HgCu₂SiSe₂Te₂ (Fmm2), (110) facet, 8.9-Å-thick slab
functional: LDA
vacuum work function: 5.21 eV

MnAlSi (I4mm), (110) surface, 10.6 Å film
functional: vdW-DF-C09
vacuum work function: 4.40 eV

TaZrCrC₃ (Imm2), (010) facet, 4.5-Å-thick slab
functional: WC
vacuum work function: 3.49 eV

Mg3Ir2Ag, (110) film, about 11 Å thick (on the ordered crystal's own axes), with Pd for the outermost Ag
functional: HSE06
vacuum work function: 4.25 eV

ZnAgPdBa (R3m), (112̄0) facet, 6.7-Å-thick slab
functional: rev-vdW-DF2
vacuum work function: 3.36 eV

PdCaBN (P4/nmm), (100) facet, 16.8-Å-thick slab
functional: SCAN+rVV10
remark: doubtful
vacuum work function: 3.26 eV

La2NiSn4 (Amm2), (010) surface, 9.0 Å film
functional: r²SCAN
vacuum work function: 3.82 eV

Nb3Pd (Cmmm), (010) surface, 6.6 Å film
functional: r²SCAN
vacuum work function: 4.44 eV

Ge₂SeTe, substitutional Li impurity at the Ge site (3-fold site) in a sheet, Li doping level: 25%
functional: LDA
remark: doubtful
vacuum work function: 4.60 eV

HfTi2AlN (Cmcm), (110) surface, 8.9 Å film
functional: r²SCAN
vacuum work function: 3.47 eV

AlPd₂ScSr (I4̄m2), (100) facet, 6.4-Å-thick slab
functional: TM
vacuum work function: 3.56 eV

PdAuAg4 (C2/m), (010) surface, 6.1 Å film
functional: LDA
vacuum work function: 4.82 eV

Sc2RuZn2 (I4/mmm), (101) surface, 12.6 Å film
functional: r²SCAN
vacuum work function: 3.08 eV

Nb11Mo (Cmmm), (010) surface, 20.8 Å film
functional: r2SCAN+D3(BJ)-ATM
vacuum work function: 4.60 eV

Cu2MoBr6 (R-3), sheet, 2 layers
functional: rVV10
vacuum work function: 5.80 eV

In₃Mg₂Ca₃ (Immm), (010) facet, 7.4-Å-thick slab
functional: PBEsol
vacuum work function: 3.30 eV

Mn₆Ge₂P (P6̄2m), (101̄0) facet, 5.5-Å-thick slab
functional: HSEsol
vacuum work function: 4.26 eV

SrBa, (001)-cut slab, ≈10-Å-thick layer
functional: LDA
vacuum work function: 2.55 eV

Co₃Ru₂ (Immm), (001) facet, 12.6-Å-thick slab
functional: r²SCAN
vacuum work function: 4.23 eV

PtZrSi (P6̄2m), (101̄0) facet, 9.5-Å-thick slab
functional: PBEsol
vacuum work function: 4.57 eV

Ni₂Co₅ (C2/m), (001) facet, 16.2-Å-thick slab
functional: AM05
vacuum work function: 3.90 eV

ZrMnPt2 (I4/mmm), (100) surface, 8.0 Å film
functional: HSE06
vacuum work function: 4.10 eV

LaCa, (110)-cut slab, slab thickness ca. 10 Å, Miller indices {100} in the underlying cubic lattice, Sr substitution at the outermost Ca positions
functional: optB88-vdW
vacuum work function: 1.56 eV

TiNb5 (Cmmm), (100) surface, 9.2 Å film
functional: PBEsol
vacuum work function: 4.62 eV

AlCu₅Pt₆ (Cmmm), (010) facet, 5.9-Å-thick slab
functional: HSE06
vacuum work function: 4.99 eV

AlNi₂Mo (P4/mmm), (110) facet, 5.7-Å-thick slab
functional: WC
vacuum work function: 4.30 eV

CrEuO₃, (001)-cut slab, ~8 Å thick, outermost O replaced by Se
functional: r²SCAN
vacuum work function: 6.03 eV

Zn₂Pt₃, (0001)-cut slab, slab thickness ca. 11 Å, Miller indices {111} in the underlying cubic lattice, Rh substitution at the outermost Pt positions
functional: SCAN+rVV10
vacuum work function: 5.27 eV

ScMnPt2 (I4/mmm), (100) surface, 6.1 Å film
functional: r2SCAN+rVV10
vacuum work function: 4.13 eV

SrPtGa3 (I4mm), (100) surface, 6.5 Å film
functional: r²SCAN
vacuum work function: 3.81 eV

Sn₄Co (Ccce), (010) facet, 23.0-Å-thick slab
functional: PBEsol
vacuum work function: 4.26 eV

CrV₅ (P6₃/mmc), (101̄0) facet, 12.8-Å-thick slab
functional: PBEsol
vacuum work function: 4.34 eV